Computed values

- non-crystalline InGaZnO4 formed by cooling at 270 kelvin per picosecond, In atom (with a share of the trapped electrons; neighbours O at 2.16, 2.22, 2.23 and 2.34 Å; nearest metal Zn at 2.61 Å; 1.88 Å from the defect) at an O vacancy holding one H (charge -1; as H on metal; the missing O was bonded to 2 In and 1 Ga; nearest metals Zn at 1.5 Å, In at 1.9 Å, Zn at 2.1 Å, Zn at 2.6 Å and Ga at 3.0 Å): r2SCAN (remark: such values missed their lab check, which had only other elements; a learned potential made the glass; metals trap two of the electrons, and in HSE06 such forms are almost never as stable as charge +1; includes a lasting rearrangement of the glass) quadrupole coupling C_Q of ¹¹⁵In -383 MHz, field-gradient asymmetry η 0.49